Calculated properties

| Formula | System | Theory | Remark | C_Q(¹⁷O) [MHz] |
|---|---|---|---|---|
| a-InGaZnO4 cooled at a rate of 270 × 10¹² K/s | O atom (bonded to 1 In and 2 Ga; 2.29 Å from the defect) at interstitial H (charge +1; as a hydroxyl; nearest metals Ga at 2.3 Å, In at 2.5 Å, Ga at 2.5 Å, Zn at 2.6 Å and Ga at 2.7 Å) | LAK on r2SCAN geometries | such values missed their lab check; a learned potential made the glass | 5.43 |